First-principles data

Task: estimate the transition-state theory on optB88-vdW//r2SCAN+rVV10 result for the reaction C2H5O* → C2H4 + O* + H* at a full inhibitor layer of ethanol (bound by EtOH → C2H5O* + ½ H2; 6.7 per nm²) on bare TiN(100) (1.78 nm² cell) (remark: r2SCAN+rVV10 missed its lab check on layers' densities and losses; with estimated vibrations).
Answer: log10 of net reaction events per site per second at 150 °C, disregarding competing reactions -11.6, log10 of net reaction events per site per second at 250 °C, disregarding competing reactions -6.9, log10 of net reaction events per site per second at 350 °C, disregarding competing reactions -3.7 and log10 of net reaction events per site per second at 450 °C, disregarding competing reactions -1.4

Q: What does transition-state theory on ωB97M-V//r2SCAN+rVV10 give for the reaction Hf(NMe2)4 → HfC8H24N4(H)* (in which the surface's O-H bond parts, with what it took from the surface in brackets; Hf(NMe2)4 = tetrakis(dimethylamido)hafnium) at a full inhibitor layer of FC6H4NH2 (bound by FC6H4NH2 + OH* → C6H5NF* + H2O; 3.3 per nm²), less one molecule per cell, on a-HfO$_{2}$ slab with 6.7 surface OH per nm² (1.19 nm² periodic slab, gas held at 10 Pa) (remark: not checked against measurements; from a constrained structure, not a true saddle; one patch of a glass that a learned potential made; the product can fall back, so it assumes a further step that takes 1 s; with estimated vibrations)?
A: The log10 of net reaction events per site per second at 150 °C, disregarding competing reactions is -3.2, the log10 of net reaction events per site per second at 250 °C, disregarding competing reactions is -6.5 and the log10 of net reaction events per site per second at 350 °C, disregarding competing reactions is -8.8.

Q: What does transition-state theory on optB88-vdW//r2SCAN+rVV10 give for the reaction Ta(NMe2)5 → Ta(NMe2)4* + NMe2* (Ta(NMe2)5 = pentakis(dimethylamido)tantalum) at a full inhibitor layer of aniline (bound by aniline → C6H6N* + ½ H2; 2.7 per nm²), less one molecule per cell, on bare W(110) (1.48 nm² cell, gas at 10 Pa) (remark: not checked against measurements; a product has no bond to the surface, and might desorb; the product can fall back, so it assumes a further step that takes 1 s; with estimated vibrations)?
A: The log10 of net reaction events per site per second at 150 °C, disregarding competing reactions is -14.5, the log10 of net reaction events per site per second at 250 °C, disregarding competing reactions is -14.3 and the log10 of net reaction events per site per second at 350 °C, disregarding competing reactions is -14.9.

Q: What does transition-state theory on rev-vdW-DF2//r2SCAN+rVV10 give for the reaction C3H8N* + H2O → NMe3 + OH* at a full inhibitor layer of trimethylamine (bound by NMe3 → C3H8N* + ½ H2; 3.2 per nm²) on clean ruthenium (0001) surface (1.57 nm² periodic slab, gas held at 10 Pa) (remark: r2SCAN+rVV10 missed its lab check on layers' densities and losses; includes a rearrangement of the surface; the loss may only thin the layer)?
A: The log10 of net reaction events per site per second at 150 °C, disregarding competing reactions is -4.1, the log10 of net reaction events per site per second at 250 °C, disregarding competing reactions is -3.1, the log10 of net reaction events per site per second at 350 °C, disregarding competing reactions is -2.3 and the log10 of net reaction events per site per second at 450 °C, disregarding competing reactions is -1.8.

Task: estimate the transition-state theory on rev-vdW-DF2//r2SCAN+rVV10 result for the reaction [C4H9S]* + TiI4 → I* + [C4H9S]TiI3 at a full inhibitor layer of butanethiol (bound by BuSH → C4H9S* + ½ H2; 6.1 per nm²) on clean copper (111) surface (1.48 nm² periodic slab, gas held at 10 Pa) (remark: not checked against measurements; a higher saddle may lie on the way; an inhibitor lifts off the surface, over an unknown barrier; from a constrained structure, not a true saddle; includes a rearrangement of the surface; the separated products may be too high; the top may be a constrained point on the way into the layer; with estimated vibrations).
Answer: log10 of net reaction events per site per second at 250 °C, disregarding competing reactions -17.9, log10 of net reaction events per site per second at 400 °C, disregarding competing reactions -14.1 and log10 of net reaction events per site per second at 550 °C, disregarding competing reactions -11.6

Q: What does transition-state theory on ωB97M-V//r2SCAN+rVV10 give for the reaction C2H3O2* + H2 → AcOH + H* at a full inhibitor layer of acetic acid (bound by AcOH + OH* → C2H3O2* + H2O; 3.4 per nm²) on amorphous WO$_{3}$ with an OH density of 4.1 nm⁻², as a model of native W oxide (1.46 nm² periodic slab, gas held at 10 Pa) (remark: r2SCAN+rVV10 missed its lab check on layers' densities and losses; from a constrained structure, not a true saddle; one patch of a glass that a learned potential made; other bonds change too; the loss may only thin the layer; the reference surface relaxed to a lower form; with estimated vibrations)?
A: The log10 of net reaction events per site per second at 150 °C, disregarding competing reactions is -9.2, the log10 of net reaction events per site per second at 250 °C, disregarding competing reactions is -6.7, the log10 of net reaction events per site per second at 350 °C, disregarding competing reactions is -5.0 and the log10 of net reaction events per site per second at 450 °C, disregarding competing reactions is -3.7.

Task: estimate the transition-state theory on rev-vdW-DF2//r2SCAN+rVV10 result for the reaction O-H* + MoCl5 → O-MoCl4* + HCl on SiO$_{2}$(101) (α-cristobalite, 4.9 single SiOH/nm²) (1.63 nm² periodic slab, gas held at 10 Pa) (remark: this method missed its lab check on sticking probabilities; a lower path may exist; a proton moves first, over the path's highest saddle; includes a surface proton's move).
Answer: log10 of net reaction events per site per second at 150 °C, disregarding competing reactions 1.1, log10 of net reaction events per site per second at 250 °C, disregarding competing reactions 0.4, log10 of net reaction events per site per second at 350 °C, disregarding competing reactions 0.0 and log10 of net reaction events per site per second at 450 °C, disregarding competing reactions -0.2

Task: estimate the transition-state theory on optB88-vdW//r2SCAN+rVV10 result for the reaction Si-H* + MoO2Cl2 → Si-Cl* + MoHO2Cl on Si$_{0.5}$Ge$_{0.5}$(100)(2×1) at 1 ML H coverage (one H on each dimer atom) (1.22 nm² periodic slab, gas held at 10 Pa) (remark: r2SCAN+rVV10 missed its lab check on sticking probabilities; one random arrangement of the alloy; with estimated vibrations).
Answer: log10 of net reaction events per site per second at 150 °C, disregarding competing reactions -5.7, log10 of net reaction events per site per second at 250 °C, disregarding competing reactions -4.7, log10 of net reaction events per site per second at 350 °C, disregarding competing reactions -4.0 and log10 of net reaction events per site per second at 450 °C, disregarding competing reactions -3.5

Task: estimate the transition-state theory on HSE06-D3(BJ)//r2SCAN+rVV10 result for the reaction Mo(C6H6)2 → C12H11Mo* + H* (by C-H scission) on native oxide of Co metal (wurtzite CoO(0001) model, 5.7 bridging OH groups per nm²) (1.40 nm² periodic slab, gas held at 10 Pa) (remark: r2SCAN+rVV10 missed its lab check on sticking probabilities; a lower path may exist; a structure isn't fully relaxed; the product can fall back, so it assumes a further step that takes 1 s; with estimated vibrations).
Answer: log10 of net reaction events per site per second at 150 °C, disregarding competing reactions -27.4, log10 of net reaction events per site per second at 250 °C, disregarding competing reactions -24.6, log10 of net reaction events per site per second at 350 °C, disregarding competing reactions -22.7 and log10 of net reaction events per site per second at 450 °C, disregarding competing reactions -21.3

Q: What does transition-state theory on rev-vdW-DF2//r2SCAN+rVV10 give for the reaction [C6H13S]* + Mo(CO)6 → [C6H13S]Mo(CO)5* + CO at a full inhibitor layer of hexanethiol (bound by HexSH → C6H13S* + ½ H2; 5.9 per nm²) on clean molybdenum (110) surface (1.54 nm² periodic slab, gas held at 10 Pa) (remark: not checked against measurements; from a constrained structure, not a true saddle; the final products' energy is unknown; the top may be a constrained point on the way into the layer; with estimated vibrations)?
A: The log10 of net reaction events per site per second at 150 °C, disregarding competing reactions is -71.8, the log10 of net reaction events per site per second at 250 °C, disregarding competing reactions is -58.7 and the log10 of net reaction events per site per second at 350 °C, disregarding competing reactions is -49.8.

Task: estimate the transition-state theory on rev-vdW-DF2//r2SCAN+rVV10 result for the reaction N-H* + RuO4 → N-RuO3(OH)* on β-Si$_{3}$N$_{4}$(0001) with Cl and NH coverages of 6.0 and 6.0 nm⁻² (1.50 nm² periodic slab, gas held at 10 Pa) (remark: this method missed its lab check on sticking probabilities; the product can fall back, so it assumes a further step that takes 1 s; with estimated vibrations).
Answer: log10 of net reaction events per site per second at 150 °C, disregarding competing reactions -45.1, log10 of net reaction events per site per second at 250 °C, disregarding competing reactions -38.8, log10 of net reaction events per site per second at 350 °C, disregarding competing reactions -34.4 and log10 of net reaction events per site per second at 450 °C, disregarding competing reactions -31.3

Q: What does transition-state theory on optB88-vdW//r2SCAN+rVV10 give for the reaction Ru(tmm)(CO)3 → C7H5O3Ru* + H* (by C-H scission; Ru(tmm)(CO)3 = tricarbonyl(trimethylenemethane)ruthenium) at a full inhibitor layer of aniline (bound by aniline → C6H6N* + ½ H2; 3.0 per nm²), less one molecule per cell, on clean rhodium (111) surface (0.99 nm² periodic slab, gas held at 10 Pa) (remark: not checked against measurements; assumes that the H is carried off; its electronic state is in doubt; r2SCAN+rVV10's magnetism here may be an artefact; with estimated vibrations)?
A: The log10 of net reaction events per site per second at 150 °C, disregarding competing reactions is -1.0, the log10 of net reaction events per site per second at 250 °C, disregarding competing reactions is -1.3 and the log10 of net reaction events per site per second at 350 °C, disregarding competing reactions is -1.4.

Task: estimate the transition-state theory on optB88-vdW//r2SCAN+rVV10 result for the reaction O-H* + Hf(NMe2)4 → O-Hf(NMe2)3* + HNMe2 (Hf(NMe2)4 = tetrakis(dimethylamido)hafnium) at a full inhibitor layer of bis(dimethylamino)dimethylsilane (bound by SiMe2(NMe2)2 + H* → SiC4H12N* + C2H7N; 1.9 per nm²) on disordered RuO$_{2}$ on Ru(0001) with an OH density of 3.8 nm⁻² (ruthenium native-oxide model) (1.57 nm² periodic slab, gas held at 10 Pa) (remark: not checked against measurements; from a constrained structure, not a true saddle; its electronic state is in doubt; one patch of a glass that a learned potential made; the top may be a constrained point on the way into the layer; with estimated vibrations).
Answer: log10 of net reaction events per site per second at 150 °C, disregarding competing reactions -4.0, log10 of net reaction events per site per second at 250 °C, disregarding competing reactions -4.2 and log10 of net reaction events per site per second at 350 °C, disregarding competing reactions -4.4

Q: What does transition-state theory on r2SCAN+rVV10 give for the reaction C5H13O2Si* + H2O → C5H14O2Si + OH* at a full inhibitor layer of trimethoxy(propyl)silane (bound by Si(nPr)(OMe)3 → SiC5H13O2* + CH3O*; 1.3 per nm²) on bare C54-TiSi2(001) (1.57 nm² cell, gas at 10 Pa) (remark: this method missed its lab check on layers' densities and losses; the slab has a lower form)?
A: The log10 of net reaction events per site per second at 150 °C, disregarding competing reactions is 3.3, the log10 of net reaction events per site per second at 250 °C, disregarding competing reactions is 3.2, the log10 of net reaction events per site per second at 350 °C, disregarding competing reactions is 2.9 and the log10 of net reaction events per site per second at 450 °C, disregarding competing reactions is 2.7.

Q: What does transition-state theory on optB88-vdW//r2SCAN+rVV10 give for the reaction [C4H9S]* + CoCp2 → C5H5* + [C4H9S]Co(C5H5) (CoCp2 = bis(cyclopentadienyl)cobalt) at a full inhibitor layer of butanethiol (bound by BuSH → C4H9S* + ½ H2; 6.1 per nm²), less one molecule per cell, on clean cobalt (0001) surface (1.47 nm² periodic slab, gas held at 10 Pa) (remark: not checked against measurements; a structure isn't fully relaxed; an inhibitor lifts off the surface, over an unknown barrier; from a constrained structure, not a true saddle; its electronic state is in doubt; the final products' energy is unknown; with estimated vibrations)?
A: The log10 of net reaction events per site per second at 150 °C, disregarding competing reactions is -24.6, the log10 of net reaction events per site per second at 250 °C, disregarding competing reactions is -20.1 and the log10 of net reaction events per site per second at 350 °C, disregarding competing reactions is -17.1.

Task: estimate the transition-state theory on optB88-vdW//r2SCAN+rVV10 result for the reaction Hf(NMe2)4 → C8H23HfN4* + H* (by C-H scission; Hf(NMe2)4 = tetrakis(dimethylamido)hafnium) at a full inhibitor layer of acetic acid (bound by AcOH → C2H3O2* + ½ H2; 7.2 per nm²), less one molecule per cell, on clean platinum (111) surface (1.67 nm² periodic slab, gas held at 10 Pa) (remark: not checked against measurements; a product has no bond to the surface, and might desorb; assumes that the H is carried off; from a constrained structure, not a true saddle; with estimated vibrations).
Answer: log10 of net reaction events per site per second at 150 °C, disregarding competing reactions -6.4, log10 of net reaction events per site per second at 250 °C, disregarding competing reactions -6.2 and log10 of net reaction events per site per second at 350 °C, disregarding competing reactions -6.2

Task: estimate the transition-state theory on rev-vdW-DF2//r2SCAN+rVV10 result for the reaction Ru(EtCp)* + H2 → RuH(EtCp)* + H* (with that H on an atom that held the fragment) on product state of O-H* + Ru(EtCp)(dmpd) → O-Ru(EtCp)* + Hdmpd on a-Al$_{2}$O$_{3}$ at 7.2 OH nm⁻² (1.11 nm² periodic slab, gas held at 10 Pa) (remark: not checked against measurements; a bond of the adsorbed molecule is much longer than in the gas; one patch of a glass that a learned potential made; the product can fall back, so it assumes a further step that takes 1 s; the slab has a lower form).
Answer: log10 of net reaction events per site per second at 150 °C, disregarding competing reactions -14.8, log10 of net reaction events per site per second at 250 °C, disregarding competing reactions -14.0, log10 of net reaction events per site per second at 350 °C, disregarding competing reactions -13.5 and log10 of net reaction events per site per second at 450 °C, disregarding competing reactions -13.1